Computed values

α-Al2O3 in R-3c, Hf on Al's site next to Hf on Al's site, charge +1, spin 1/2, about D3 symmetry, nucleus: O with 4 Al at 1.87 to 1.98 Å, 3.59 Å from the atom with the most spin, mean of 3 alike by DD-PBE0 on HSE06 geometries => ¹⁷O isotropic hyperfine coupling constant -1.04 MHz, electron–nuclear dipolar coupling constant T for ¹⁷O (A∥ = A_iso + 2T) -0.20 MHz, ¹⁷O nuclear quadrupole coupling e²Qq/h 2.35 MHz, atomic spin population (Voronoi partitioning) 0.000 electrons
monoclinic ZrO2 in P21/c, La on Zr's site next to Ta on Zr's site, charge +1, spin 1/2, about C1 symmetry, nucleus: O with 3 Zr at 2.06 to 2.16 Å, 2.79 Å from the atom with the most spin by r²SCAN on HSE06 geometries (remark: a lower, rearranged state exists; in a test radical the isotropic part was over 25% off the all-electron value) => ¹⁷O isotropic hyperfine coupling constant -5.20 MHz, electron–nuclear dipolar coupling constant T for ¹⁷O (A∥ = A_iso + 2T) -4.79 MHz
monoclinic HfO2, F_O-Sc_Hf complex, charge +1, spin 1/2, on the O site with 3 Hf at a mean 2.08 Å, about C1 symmetry, nucleus: O with 3 Hf at 2.05 to 2.12 Å, 2.72 Å from the atom with the most spin by HSE => ¹⁷O isotropic hyperfine coupling constant -4.29 MHz, electron–nuclear dipolar coupling constant T for ¹⁷O (A∥ = A_iso + 2T) -6.64 MHz, ¹⁷O nuclear quadrupole coupling e²Qq/h 0.66 MHz, quadrupole asymmetry parameter 0.88, atomic spin population (Voronoi partitioning) 0.036 electrons, s-projected spin magnetization within the atom's PAW sphere 0.001 electrons
beta-Ga2O3 in C2/m, point defect Hg_Ga, charge 0, spin 1/2, on the Ga site with 6 O at a mean 2.00 Å, about C1 symmetry, nucleus: O with 2 Ga at 1.84 to 1.95 Å and 1 Hg at 2.14 Å, 2.14 Å from the atom with the most spin by r²SCAN on HSE06 geometries (remark: in a test radical the isotropic part was over 25% off the all-electron value) => ¹⁷O isotropic hyperfine coupling constant -49.4 MHz, electron–nuclear dipolar coupling constant T for ¹⁷O (A∥ = A_iso + 2T) -35.4 MHz